Computed values

Crystal & System & Theory & Remark & Result \\
\hline
S-covered Rh(100) at a coverage of 10.5 S atoms/nm², starting from the clean surface & 1.15 nm² cell & r2SCAN+rVV10 & a rebuilt layer, which a real surface needn't reach; its electronic state is in doubt; r2SCAN+rVV10's magnetism here may be an artefact & mean atoms-in-molecules (AIM) charge by Bader partitioning for added S with Rh coordination number 4 -0.31 e; d_S-Rh (avg.), added S bound to 4 Rh 2.332 Å \\
surface formed by adsorbing HBr on bare GaN(10-10) at an areal density of 4.1 nm⁻² & 0.99 nm² cell & r2SCAN+rVV10 & - & mean atoms-in-molecules (AIM) charge by Bader partitioning for added H with N coordination number 1 0.41 e; d_H-N (avg.), added H bound to 1 N 1.024 Å \\